compound  symmetry  case  method  remark  electron affinity χ [eV]
Sr₂SeS  P4/mmm, #123  (100) face, terminated by half a plane of SrS, with SrSe beneath, from the bulk band edges  r2SCAN+rVV10  -  1.96
Cu₂NiO₃  Pmmn, #59  (001) face, Ni-terminated, with O and 2 Cu beneath, from the bulk band edges  r2SCAN+U  -  2.97
delafossite AgGaO₂  R-3m, #166  (01-12) face, O-terminated, with AgGa beneath, from the bulk band edges  r2SCAN meta-GGA  -  4.64
Be₂SnGeP₄  I-4, #82  (101) face, terminated by half a plane of P, with Be beneath, from the bulk band edges  HSE06 hybrid DFT  -  3.55
K2MnP2S6  P21/c  (001) surface, ending in 2 S over P, from the bulk band edges  HSE06 hybrid DFT  -  2.92
AgCuIn₂S₄  I-4, #82  (110) face, S-terminated, with AgIn beneath, from the bulk band edges  r2SCAN meta-GGA  -  4.98
ZrSe₂S  P2₁/m, #11  (100) face, Se-terminated, with Zr beneath, from the bulk band edges  HSE06 hybrid DFT  -  4.47
Ba₈V₇O₂₂  C2/m, #12  (001) face, Ba-terminated, with O beneath, from the bulk band edges  r2SCAN+U  The ionisation energy lies outside the usual range, so it may be wrong  1.10
Cu2SiSe3  Cmc21  (100) surface, ending in CuSe over SiSe, from the bulk band edges  HSE06 hybrid DFT  -  3.66
TlCl₂  I4₁/a, #88  (101) face, TlCl-terminated, with Cl beneath, from the bulk band edges  r2SCAN+rVV10  -  4.63
CaZn₂F₆  P-31m, #162  (10-11) face, F-terminated, with F and Zn beneath, from the bulk band edges  HSE06 hybrid DFT  -  2.56
Sr₃AlAs₃  Cmce, #64  (100) face, terminated by 2 Sr, with 2 As beneath, from the bulk band edges  r2SCAN+rVV10  -  2.33